Q: What does r2SCAN-L give for In7GaP2As6 (space group Pmm2)?
A: The calculated band-gap energy is 0.17 eV.